## Pt₂Ge(112̄1) (P6̄2m) on a Mg(101̄1) (P6₃/mmc) substrate
r²SCAN+rVV10 results
work per unit area to separate the interface into two free surfaces: 2.85 J m-2
minimum interfacial distance: 2.59 Å
V_CPD: 1.40 eV

## AgCu₂PS₄(110) (Pmn2₁) on a La₂O₃(0001) (P3̄m1) substrate
r²SCAN+rVV10 results
work per unit area to separate the interface into two free surfaces: 0.397 J m-2
minimum interfacial distance: 1.91 Å
interface dipole barrier: 0.554 eV

## SnSe(010) (Cmcm) on a SiB₃(010) (Imma) substrate, lattice match 2
r²SCAN+rVV10 results
work per unit area to separate the interface into two free surfaces: 0.911 J m-2
minimum interfacial distance: 2.22 Å
interface dipole barrier: -0.674 eV

## Hf₂Te(001) (C2/m) on a TaN(100) (Fm3̄m) substrate
r²SCAN+rVV10 results
work per unit area to separate the interface into two free surfaces: 1.39 J m-2
minimum interfacial distance: 2.21 Å
V_CPD: 0.375 eV

## Ir₃Si(001) (I4/mcm) on an Y₂Ti₂O₇(100) (Fd3̄m) substrate
r²SCAN+rVV10 results
remark: this method failed a lab check: work of separation
work per unit area to separate the interface into two free surfaces: 1.28 J m-2

## Cmcm TiSi2(010) on Pm-3m CsHgF3(100)
r²SCAN+rVV10 results
remark: this method failed a lab check: work of separation
work per unit area to separate the interface into two free surfaces: 3.28 J m-2

## TaNi₂(001) (I4/mmm) on a Hf₅Te₄(110) (I4/m) substrate
r²SCAN+rVV10 results
work per unit area to separate the interface into two free surfaces: 2.30 J m-2
minimum interfacial distance: 2.50 Å
V_CPD: 1.69 eV

## MoS₂(0001) (P6₃/mmc) on a SrTiO₃(100) (Pm3̄m) substrate
r²SCAN+rVV10 results
work per unit area to separate the interface into two free surfaces: 0.491 J m-2
minimum interfacial distance: 2.83 Å
interface dipole barrier: -0.170 eV

## Ag(110) (Fm3̄m) on a Ba₃P₄(010) (Fdd2) substrate
r²SCAN+rVV10 results
remark: this method failed a lab check: work of separation
work per unit area to separate the interface into two free surfaces: 0.975 J m-2

## SrTa₂O₆(100) (Pnma) on a ZrSe₃(001) (P2₁/m) substrate
r²SCAN+rVV10 results
work per unit area to separate the interface into two free surfaces: 0.375 J m-2
minimum interfacial distance: 3.15 Å
interface dipole barrier: -0.170 eV

## As₂Te₃(100) (C2/m) on a Ge(100) (Fd3̄m) substrate
r²SCAN+rVV10 results
work per unit area to separate the interface into two free surfaces: 0.774 J m-2
minimum interfacial distance: 2.34 Å
interface dipole barrier: -0.312 eV

## SiC₂N₄(110) (Pn3̄m) on a BAs(110) (F4̄3m) substrate
r²SCAN+rVV10 results
work per unit area to separate the interface into two free surfaces: 0.914 J m-2
minimum interfacial distance: 1.45 Å
interface dipole barrier: -0.316 eV

## P4/mmm TaRu(110) on Cmc21 Mg2PN3(100)
r²SCAN+rVV10 results
remark: this method failed a lab check: work of separation
work per unit area to separate the interface into two free surfaces: 2.10 J m-2

## Im-3m Mo(110) on Fm-3m Ir2P(110)
r²SCAN+rVV10 results
work per unit area to separate the interface into two free surfaces: 5.07 J m-2
minimum interfacial distance: 2.58 Å
V_CPD: -0.515 eV

## NbSi₂(0001) (P6₂22) on a Pb(100) (Fm3̄m) substrate
r²SCAN+rVV10 results
work per unit area to separate the interface into two free surfaces: 1.79 J m-2
minimum interfacial distance: 2.75 Å
V_CPD: 0.395 eV

## P-4m2 Ga2AsP(001) [zincblende (100)] on C2/c Y2MoO6(100)
r²SCAN+rVV10 results
work per unit area to separate the interface into two free surfaces: 0.742 J m-2
minimum interfacial distance: 1.96 Å
interface dipole barrier: 0.684 eV

## TaN(100) (Fm3̄m) on a ScAs(100) (Fm3̄m) substrate
r²SCAN+rVV10 results
work per unit area to separate the interface into two free surfaces: 1.36 J m-2
minimum interfacial distance: 2.29 Å
V_CPD: -1.28 eV

## Ru(0001)–PbWO₄(101) (scheelite type) interface
r²SCAN+rVV10 results
remark: this method failed a lab check: a work of adhesion's change between two substrates
reversible work per unit area to separate the interface into two free surfaces: 1.01 J m-2
work of adhesion (capped at twice the metal surface energy): 1.01 J m-2
wetting angle: 134 °

## GaN(110) (F4̄3m) on a SrMg₂Sb₂(0001) (P3̄m1) substrate
r²SCAN+rVV10 results
work per unit area to separate the interface into two free surfaces: 1.26 J m-2
minimum interfacial distance: 2.01 Å
interface dipole barrier: 0.971 eV

## NdHg(110) (Pm3̄m) on a NaI(100) (Fm3̄m) substrate
r²SCAN+rVV10 results
remark: this method failed a lab check: work of separation
work per unit area to separate the interface into two free surfaces: 0.419 J m-2

## SrSn₂As₂(0001) (R3̄m) on a Sb₂Te₃(0001) (R3̄m) substrate
r²SCAN+rVV10 results
remark: this method failed a lab check: work of separation
work per unit area to separate the interface into two free surfaces: 0.489 J m-2

## Co₂B(211) (I4/mcm) on a ThN(100) (Fm3̄m) substrate
r²SCAN+rVV10 results
work per unit area to separate the interface into two free surfaces: 3.19 J m-2
minimum interfacial distance: 2.69 Å
V_CPD: 2.64 eV

## Bi(0001) on N-ended MoN(11−20) (δ-MoN structure)
r²SCAN+rVV10 results
reversible work per unit area to separate the interface into two free surfaces: 0.470 J m-2
metal–substrate distance: 2.26 Å

## Ti₂AlC(0001) (P6₃/mmc) on a Th₂N₂Te(103) (I4/mmm) substrate
r²SCAN+rVV10 results
remark: this method failed a lab check: work of separation
work per unit area to separate the interface into two free surfaces: 2.37 J m-2